Relaxed structures from a DFT study of Si on Ga's site at the perfect screw dislocation in GaP (F-43m)

They can include metastable forms and reference structures, such as a clean host or a free molecule. Learned potentials proposed many of the starting structures, and made any amorphous part.

The defect in the dipole's cell (Ga287P288Si, net moment 1 μB), relaxed in r2SCAN:
576
Lattice="20.4179 -18.8984 1.9269 19.8643 18.8984 -1.9277 0 0 15.4207" pbc="T T T"
Ga 28.946 9.838 -0.933
P 13.309 8.986 -0.716
P 26.703 9.105 -0.721
Ga 13.305 6.628 -0.647
Ga 15.534 9.788 -0.572
Ga 24.452 13.034 -0.569
P 17.796 5.889 -0.481
P 24.487 5.932 -0.528
Ga 20.016 6.698 -0.465
P 20.009 9.057 -0.505
Ga 22.235 9.861 -0.542
P 15.533 12.147 -0.536
P 22.226 12.223 -0.483
Ga 17.752 12.956 -0.451
Ga 17.822 3.532 -0.343
P 17.731 15.314 -0.307
Ga 19.942 16.134 -0.28
Ga 39.155 0.382 0.029
P 19.868 18.489 -0.02
Ga 5.565 0.459 0.101
Ga 28.826 0.56 0.165
P 24.695 -3.525 0.36
Ga 13.578 -2.842 0.368
P 5.475 2.806 0.373
Ga 34.582 3.464 0.418
Ga 26.918 -2.729 0.48
P 32.357 2.629 0.577
Ga 7.699 3.557 0.609
Ga 11.351 -6.053 0.745
P 11.396 -3.734 0.664
P 7.701 5.928 0.71
P 29.222 -6.679 0.802
Ga 30.077 6.672 0.872
P 9.938 9.042 0.946
P 30.079 9.039 0.946
Ga 9.932 6.676 1.026
P 9.09 -6.7 1.076
Ga 31.451 -5.926 1.134
P 31.438 -3.552 1.193
Ga 27.862 3.656 1.24
P 27.813 5.988 1.168
Ga 12.178 9.792 1.166
Ga 25.591 9.884 1.247
P 12.237 2.68 1.293
P 14.438 5.858 1.324
P 25.591 12.25 1.314
Ga 16.662 6.659 1.423
Ga 23.365 6.722 1.4
P 16.657 9.019 1.374
P 23.362 9.083 1.371
Ga 18.88 9.825 1.423
Ga 14.402 12.938 1.375
P 4.556 -3.501 1.524
Ga 33.669 -2.81 1.518
Ga 6.768 -2.663 1.455
P 10.304 -0.552 1.504
P 25.624 2.721 1.532
Ga 14.452 3.497 1.468
P 21.141 5.92 1.472
P 18.87 12.184 1.472
Ga 21.092 12.992 1.468
P 18.947 2.742 1.621
Ga 21.157 3.563 1.608
P 21.059 15.35 1.621
P 33.524 -0.466 1.846
Ga 12.441 0.356 1.845
Si 25.599 0.427 1.804
P 16.826 -0.435 1.949
P 23.478 -0.349 1.891
Ga 35.763 0.348 1.934
Ga 2.195 0.419 1.932
Ga 19.029 0.391 1.899
P 6.687 -0.325 2.008
P 19.223 -16.16 2.209
Ga 21.437 -15.341 2.221
P 21.351 -3.529 2.198
Ga 16.887 -2.792 2.189
Ga 23.577 -2.738 2.238
P 19.154 -6.71 2.349
P 14.675 -3.606 2.315
P 35.72 2.698 2.3
Ga 4.359 3.585 2.312
P 21.414 -12.98 2.353
Ga 16.935 -12.253 2.398
Ga 23.636 -12.176 2.424
P 16.934 -9.886 2.447
Ga 19.159 -9.076 2.398
Ga 14.683 -5.967 2.445
Ga 21.378 -5.899 2.352
P 14.708 -13.061 2.494
P 23.634 -9.813 2.451
P 25.862 -6.647 2.503
P 28.129 -3.498 2.495
Ga 10.197 -2.801 2.501
Ga 25.859 -9.008 2.579
P 8.825 2.886 2.622
Ga 31.227 3.495 2.641
Ga 12.456 -9.115 2.656
P 12.46 -6.757 2.669
Ga 28.102 -5.869 2.675
Ga 28.935 0.571 2.69
P 31.223 5.865 2.731
Ga 8.745 0.565 2.897
Ga 28.952 9.847 2.924
P 11.078 5.874 3.02
P 32.597 -6.751 3.078
Ga 7.965 -5.863 3.064
Ga 30.358 -2.765 3.136
P 28.977 2.872 3.118
Ga 11.076 3.502 3.118
P 13.298 9.02 3.141
P 26.713 9.089 3.144
P 7.989 -3.486 3.223
Ga 13.306 6.654 3.211
Ga 26.717 6.727 3.153
P 24.495 5.921 3.31
P 20.006 9.05 3.348
Ga 15.528 9.802 3.283
Ga 22.232 9.855 3.312
P 15.52 12.163 3.318
Ga 24.449 13.026 3.28
P 34.806 -3.603 3.436
P 17.788 5.878 3.373
Ga 20.01 6.691 3.39
P 22.225 12.216 3.369
Ga 17.743 12.966 3.405
Ga 3.407 -2.725 3.509
P 15.589 2.702 3.454
Ga 17.809 3.518 3.515
Ga 24.501 3.561 3.461
P 17.714 15.326 3.55
Ga 37.018 -2.793 3.559
P 26.809 -0.271 3.626
P 22.283 2.777 3.553
Ga 19.927 16.141 3.579
P 3.265 -0.379 3.839
P 20.174 -0.407 3.832
P 36.951 -0.437 3.808
Ga 15.631 0.357 3.817
Ga 22.365 0.432 3.827
P 19.844 18.496 3.844
P 13.385 -0.459 3.918
Ga 32.495 0.307 3.911
Ga 5.446 0.427 3.921
Ga 39.157 0.383 3.855
P 22.563 -16.124 4.126
P 18.015 -3.58 4.127
Ga 20.226 -2.762 4.101
P 30.36 -0.608 4.05
Ga 18.079 -15.387 4.165
P 24.704 -3.497 4.225
Ga 13.526 -2.809 4.222
P 5.486 2.798 4.229
P 18.063 -13.022 4.305
Ga 20.286 -12.21 4.288
P 20.282 -9.845 4.327
P 22.503 -6.671 4.304
Ga 18.033 -5.941 4.271
Ga 26.92 -2.674 4.264
Ga 34.575 3.475 4.294
P 24.759 -12.953 4.357
Ga 15.815 -9.111 4.392
Ga 22.508 -9.038 4.362
P 15.814 -6.749 4.356
Ga 24.733 -5.87 4.391
Ga 13.591 -12.271 4.467
Ga 26.984 -12.165 4.527
P 13.592 -9.912 4.534
P 26.986 -9.806 4.529
P 11.28 -3.511 4.499
P 32.359 2.653 4.468
Ga 7.689 3.674 4.504
Ga 11.301 -5.907 4.593
P 7.684 6.005 4.579
Ga 29.222 -9.05 4.748
P 29.233 -6.689 4.662
Ga 30.082 6.664 4.726
P 30.082 9.033 4.796
P 9.941 9.055 4.804
P 9.082 -6.68 4.936
Ga 9.936 6.691 4.88
Ga 31.49 -6.008 4.997
P 27.85 5.911 5.038
Ga 12.177 9.803 5.048
P 31.509 -3.689 5.05
Ga 25.582 9.885 5.095
P 12.224 2.632 5.177
Ga 27.869 3.534 5.154
P 14.432 5.841 5.175
Ga 23.366 6.708 5.248
P 16.655 9.015 5.222
P 23.36 9.072 5.22
P 25.577 12.243 5.169
Ga 14.402 12.937 5.246
Ga 6.786 -2.699 5.283
Ga 14.444 3.472 5.33
P 21.139 5.917 5.323
Ga 16.657 6.652 5.276
Ga 18.88 9.825 5.274
P 18.874 12.186 5.32
Ga 21.097 12.997 5.318
P 4.562 -3.514 5.371
Ga 33.696 -2.827 5.38
P 25.631 2.803 5.389
Ga 8.716 0.523 5.515
P 18.948 2.74 5.47
Ga 21.158 3.561 5.464
P 21.069 15.358 5.467
Ga 25.715 0.461 5.633
P 33.723 -0.479 5.735
P 16.83 -0.442 5.737
Ga 19.028 0.385 5.713
P 6.579 -0.373 5.795
P 23.501 -0.37 5.76
Ga 35.885 0.349 5.793
Ga 2.187 0.42 5.815
Ga 12.352 0.319 5.912
Ga 16.88 -2.796 6.027
P 19.22 -16.161 6.057
Ga 21.434 -15.345 6.07
P 14.669 -3.613 6.137
P 21.35 -3.541 6.061
Ga 23.565 -2.721 6.103
P 21.416 -12.983 6.205
P 19.152 -6.713 6.209
Ga 21.375 -5.904 6.211
P 35.747 2.697 6.152
Ga 4.356 3.586 6.151
Ga 16.934 -12.249 6.257
Ga 23.639 -12.174 6.278
P 16.933 -9.884 6.308
P 23.635 -9.812 6.304
Ga 19.158 -9.077 6.256
Ga 14.682 -5.973 6.284
P 28.103 -3.478 6.331
P 14.71 -13.054 6.361
Ga 25.864 -9.018 6.428
P 25.862 -6.652 6.355
P 8.82 2.763 6.412
Ga 12.455 -9.117 6.478
P 12.454 -6.756 6.464
Ga 28.093 -5.849 6.513
Ga 31.182 3.478 6.528
Ga 10.197 -2.895 6.568
P 31.208 5.857 6.595
P 30.468 -0.504 6.772
Ga 28.948 9.836 6.775
Ga 7.945 -5.877 6.929
Ga 30.36 -2.817 6.889
P 10.291 -0.57 6.908
Ga 11.038 3.502 6.947
P 11.065 5.87 6.87
P 32.592 -6.739 6.983
Ga 26.71 6.741 6.973
P 13.309 8.988 6.99
P 26.707 9.095 6.983
P 7.949 -3.514 7.108
P 28.964 2.743 7.076
Ga 13.305 6.629 7.061
Ga 15.534 9.789 7.138
Ga 24.452 13.034 7.137
P 17.797 5.887 7.225
P 24.488 5.939 7.171
Ga 20.018 6.697 7.243
P 20.01 9.056 7.201
Ga 22.236 9.859 7.162
P 15.533 12.148 7.172
P 22.227 12.222 7.222
P 34.803 -3.606 7.317
P 15.614 2.707 7.312
Ga 24.503 3.581 7.318
Ga 17.752 12.958 7.258
Ga 37.013 -2.792 7.43
Ga 3.42 -2.716 7.356
P 22.284 2.776 7.404
Ga 17.822 3.53 7.366
P 17.731 15.316 7.401
Ga 19.942 16.135 7.43
Ga 22.334 0.421 7.642
P 3.346 -0.366 7.697
P 20.127 -0.404 7.683
P 26.738 -0.366 7.657
P 36.95 -0.439 7.714
Ga 32.478 0.3 7.661
Ga 15.794 0.365 7.661
Ga 39.146 0.383 7.736
P 19.868 18.491 7.685
P 13.643 -0.486 7.751
Ga 5.563 0.46 7.809
Ga 20.208 -2.759 7.949
P 22.557 -16.121 7.983
Ga 18.091 -15.378 8.02
P 17.995 -3.576 7.979
Ga 20.292 -12.209 8.141
Ga 18.021 -5.938 8.125
P 24.706 -3.514 8.081
Ga 13.577 -2.842 8.077
Ga 28.873 0.507 8.073
P 5.474 2.807 8.081
Ga 34.588 3.474 8.135
P 18.071 -13.018 8.159
P 24.761 -12.95 8.215
P 20.285 -9.847 8.181
Ga 15.804 -9.106 8.248
Ga 22.509 -9.041 8.218
P 15.798 -6.742 8.212
P 22.502 -6.68 8.16
Ga 24.728 -5.874 8.244
Ga 26.93 -2.692 8.159
Ga 13.576 -12.26 8.326
P 32.377 2.641 8.31
Ga 7.699 3.557 8.318
Ga 26.981 -12.144 8.41
P 13.572 -9.889 8.39
P 26.987 -9.787 8.397
P 11.396 -3.734 8.372
P 7.7 5.929 8.42
P 29.225 -6.662 8.513
Ga 11.351 -6.053 8.454
Ga 29.227 -9.033 8.605
Ga 30.084 6.685 8.58
Ga 9.931 6.677 8.735
P 9.937 9.045 8.656
P 30.085 9.049 8.656
P 9.091 -6.701 8.784
Ga 31.45 -5.9 8.865
P 31.43 -3.518 8.949
P 27.827 6.011 8.884
Ga 12.181 9.782 8.875
Ga 25.591 9.887 8.948
P 12.238 2.679 9.002
Ga 27.841 3.681 8.96
P 14.44 5.855 9.031
P 25.592 12.253 9.02
Ga 16.665 6.656 9.131
Ga 23.365 6.728 9.103
P 16.659 9.016 9.081
P 23.362 9.089 9.077
Ga 18.882 9.824 9.13
Ga 14.409 12.929 9.089
P 4.556 -3.5 9.231
Ga 33.67 -2.81 9.245
Ga 6.768 -2.663 9.163
P 10.306 -0.552 9.213
P 25.634 2.799 9.238
Ga 14.453 3.494 9.176
P 21.142 5.92 9.177
P 18.873 12.183 9.179
Ga 21.095 12.99 9.175
P 18.947 2.741 9.328
Ga 21.159 3.56 9.312
P 21.062 15.349 9.328
Ga 25.586 0.427 9.529
P 33.574 -0.461 9.6
P 23.405 -0.381 9.615
Ga 2.194 0.42 9.639
Ga 12.445 0.355 9.553
Ga 19.023 0.389 9.599
P 16.822 -0.435 9.654
P 6.687 -0.324 9.716
Ga 35.796 0.357 9.664
P 19.223 -16.158 9.916
Ga 21.436 -15.339 9.93
P 21.335 -3.549 9.908
Ga 16.885 -2.792 9.896
Ga 23.547 -2.728 9.943
P 14.673 -3.605 10.024
P 35.737 2.707 10.012
Ga 4.36 3.586 10.021
P 21.415 -12.978 10.062
Ga 16.938 -12.25 10.109
Ga 23.637 -12.173 10.133
Ga 19.157 -9.079 10.108
P 19.147 -6.717 10.058
Ga 21.368 -5.908 10.061
P 14.713 -13.054 10.207
P 16.933 -9.885 10.158
P 23.637 -9.809 10.161
P 25.867 -6.636 10.215
Ga 14.684 -5.965 10.154
P 28.126 -3.47 10.223
Ga 10.199 -2.8 10.21
Ga 25.862 -9 10.288
P 8.824 2.885 10.331
Ga 31.229 3.506 10.346
Ga 12.46 -9.109 10.365
P 12.462 -6.752 10.379
Ga 28.106 -5.848 10.385
P 31.222 5.875 10.444
Ga 8.745 0.564 10.606
Ga 28.848 0.597 10.623
Ga 28.953 9.857 10.632
P 11.079 5.872 10.729
P 32.605 -6.762 10.787
Ga 7.966 -5.861 10.771
Ga 11.076 3.5 10.827
P 13.303 9.009 10.849
P 7.989 -3.484 10.932
Ga 30.345 -2.788 10.932
P 28.966 2.918 10.858
Ga 13.309 6.646 10.919
Ga 26.707 6.755 10.852
P 26.71 9.111 10.852
P 24.484 5.953 11.026
Ga 15.533 9.795 10.993
Ga 22.233 9.854 11.022
P 15.528 12.154 11.028
Ga 24.45 13.026 10.988
P 34.819 -3.613 11.148
Ga 24.496 3.596 11.139
P 17.79 5.877 11.082
Ga 20.012 6.691 11.096
P 20.007 9.05 11.057
P 22.226 12.215 11.079
Ga 17.75 12.961 11.115
Ga 3.409 -2.725 11.217
P 15.589 2.702 11.164
Ga 17.81 3.517 11.222
Ga 37.03 -2.795 11.272
P 22.283 2.781 11.257
P 17.724 15.32 11.261
Ga 19.936 16.139 11.29
P 3.266 -0.379 11.547
P 20.139 -0.408 11.549
P 36.977 -0.438 11.529
P 26.8 -0.32 11.481
Ga 15.634 0.357 11.527
Ga 22.321 0.426 11.509
P 13.388 -0.458 11.628
Ga 5.446 0.426 11.63
Ga 32.583 0.352 11.635
Ga 39.177 0.384 11.571
P 19.855 18.494 11.559
P 22.563 -16.124 11.835
P 18.007 -3.582 11.837
Ga 20.216 -2.763 11.805
Ga 18.092 -15.381 11.876
P 24.694 -3.501 11.929
Ga 13.527 -2.808 11.932
P 5.486 2.797 11.938
P 18.068 -13.018 12.016
Ga 20.29 -12.208 11.999
P 20.283 -9.845 12.037
P 22.499 -6.675 12.012
Ga 18.03 -5.942 11.98
Ga 26.906 -2.661 11.998
P 30.432 -0.544 11.951
Ga 34.6 3.493 11.999
P 24.759 -12.953 12.067
Ga 15.815 -9.109 12.102
Ga 22.508 -9.039 12.072
P 15.811 -6.749 12.067
Ga 24.724 -5.866 12.098
Ga 13.593 -12.266 12.176
Ga 26.983 -12.166 12.236
P 13.593 -9.908 12.245
P 26.985 -9.807 12.239
P 11.281 -3.508 12.209
P 32.383 2.681 12.173
Ga 7.689 3.672 12.214
Ga 11.302 -5.903 12.303
P 7.684 6.003 12.288
P 29.227 -6.689 12.376
Ga 30.077 6.679 12.43
Ga 29.22 -9.052 12.459
P 9.941 9.048 12.512
P 30.081 9.044 12.506
P 9.083 -6.673 12.646
Ga 9.936 6.686 12.589
Ga 31.492 -6.048 12.704
P 27.833 5.96 12.746
P 31.533 -3.728 12.773
Ga 27.835 3.602 12.837
Ga 12.182 9.783 12.755
Ga 25.579 9.892 12.807
P 12.225 2.632 12.888
P 14.433 5.839 12.887
P 16.657 9.013 12.935
P 23.358 9.079 12.938
P 25.576 12.249 12.882
Ga 6.787 -2.699 12.993
Ga 14.445 3.471 13.042
P 21.136 5.923 13.034
Ga 16.659 6.65 12.986
Ga 23.362 6.716 12.965
Ga 18.882 9.822 12.985
P 18.876 12.183 13.033
Ga 14.408 12.925 12.954
Ga 21.099 12.995 13.03
P 4.563 -3.514 13.081
Ga 33.718 -2.846 13.091
P 25.613 2.819 13.08
Ga 8.716 0.522 13.224
P 18.946 2.742 13.182
Ga 21.155 3.568 13.157
P 21.072 15.355 13.179
Ga 25.644 0.476 13.345
P 33.768 -0.492 13.438
Ga 19.02 0.388 13.431
P 6.579 -0.373 13.505
P 16.825 -0.44 13.457
P 23.453 -0.37 13.455
Ga 2.195 0.419 13.528
Ga 35.924 0.357 13.512
Ga 12.354 0.319 13.624
Ga 16.88 -2.795 13.739
P 19.228 -16.16 13.769
Ga 21.44 -15.344 13.782
P 14.669 -3.612 13.849
P 21.341 -3.542 13.768
Ga 23.553 -2.722 13.798
P 21.418 -12.983 13.917
P 19.15 -6.712 13.918
Ga 21.372 -5.905 13.918
P 35.756 2.701 13.861
Ga 4.357 3.584 13.862
Ga 16.942 -12.242 13.967
Ga 23.639 -12.176 13.989
P 16.935 -9.879 14.018
P 23.632 -9.815 14.015
Ga 19.159 -9.075 13.966
Ga 14.683 -5.971 13.995
P 14.717 -13.042 14.071
Ga 25.861 -9.025 14.138
P 25.853 -6.661 14.063
P 28.08 -3.497 14.054
P 8.82 2.762 14.122
Ga 12.456 -9.112 14.188
P 12.455 -6.752 14.175
Ga 28.082 -5.87 14.235
Ga 31.191 3.499 14.215
Ga 10.197 -2.894 14.279
P 30.409 -0.57 14.253
P 31.204 5.869 14.299
Ga 7.946 -5.874 14.641
Ga 30.341 -2.899 14.581
P 10.292 -0.569 14.619
P 11.065 5.868 14.58
P 32.602 -6.763 14.686
P 28.949 2.786 14.721
Ga 11.038 3.501 14.657
Ga 26.7 6.756 14.687
P 7.949 -3.512 14.819
P 34.815 -3.617 15.027
P 15.614 2.709 15.026
Ga 24.488 3.57 15.003
Ga 37.023 -2.798 15.138
Ga 3.422 -2.718 15.068
P 22.272 2.787 15.112
Ga 32.48 0.309 15.282
Ga 22.33 0.439 15.332
P 3.349 -0.368 15.411
P 20.133 -0.4 15.407
P 26.65 -0.367 15.396
P 36.962 -0.446 15.43
Ga 15.792 0.367 15.379
P 13.642 -0.485 15.466
P 22.559 -16.122 15.695
Ga 18.102 -15.375 15.732
P 17.997 -3.573 15.692
Ga 20.211 -2.757 15.659
Ga 18.024 -5.936 15.836
P 18.073 -13.016 15.87
P 24.76 -12.953 15.926
Ga 20.294 -12.209 15.853
P 20.284 -9.847 15.892
Ga 22.508 -9.044 15.929
P 15.8 -6.74 15.924
P 22.498 -6.681 15.868
Ga 13.578 -12.255 16.035
Ga 15.806 -9.104 15.959
Ga 24.723 -5.888 15.954
Ga 26.98 -12.149 16.121
P 13.573 -9.886 16.1
P 26.984 -9.793 16.107
Ga 29.226 -9.047 16.315
